Calculated properties

According to PBEsol, rock-salt SrTe (Fm-3m) (+3% biaxial strain in the (001) plane, other dimensions held) (remark: doubtful) has an electron effective mass of 0.36 electron masses.

At the PBE level, YFe2Si2 (I4/mmm) (on the lattice of Fe2ZrSi2) shows a theoretical band gap of 0.0 eV.

According to r2SCAN, body-centered tetragonal zinc(II) oxide (remark: doubtful) has a mean electronic relative permittivity of 4.207 and a long-wavelength refractive index (mean over directions) of 2.051. As measured, ZnO (P63mc) has a refractive index of 2.1 (at 525 nm, approximate, for 500-550 nm). As measured, ZnO (wurtzite, P63mc) has an electronic permittivity of 3.7 (298 K).

According to PBEsol, V6PtPd (Pm-3) (-0.75% biaxial strain in the (001) plane) has a density of states within about 0.2 eV of the Fermi level of 1.383 states/eV per atom, an energy relative to the unstrained cell of 2.197 meV/atom and a mean in-plane stress, positive in tension of -3.482 GPa.

According to PBE, Al5Ni2 (I4/mmm) (+2.4% uniaxial strain along [110]) (remark: doubtful) has an energy relative to the unstrained cell of 3.346 meV/atom.

At the PET-OMat-S (machine-learned potential) level, Ni3Pt4Pd (P4mm) shows an elastic constant C44 of 96.87 GPa, a Poisson's ratio (Hill average) of 0.346, a longitudinal speed of sound in a polycrystal of 4.417 km/s, a transverse speed of sound in a polycrystal of 2.142 km/s and an elastic Debye temperature of 298.3 K.

According to PBEsol, t-zirconium oxide (+1% uniaxial strain along [110]) has a static dielectric constant of 56. In the lab, unstrained ZrO2 (tetragonal, P42/nmc) shows a static permittivity of 26 (ceramic, 298 K, at 100 kHz).

At the TPSS level, NbWCaKO6 (F-43m) shows a density of states within about 0.2 eV of the Fermi level of 0.239 states/eV per atom.

At the GFN1-xTB (tight binding) level, WZrS4 (P2/m) (remark: doubtful: it relaxed to a cell whose proportions differ from the given one's by over 8%) shows a density of states within about 0.2 eV of the Fermi level of 0.923 states/eV per atom.

According to PBEsol, RuNi2Cd (Fm-3m) has a formation energy of 0.3 eV per atom.

According to PBE, ZnPtY2 (P4/mmm) (-0.5% biaxial strain in the (001) plane) has a volume of 22 Å³ per atom.

According to PBEsol, Si7Ge3Sn4 (Imm2) has a formation energy of 0.1 eV per atom.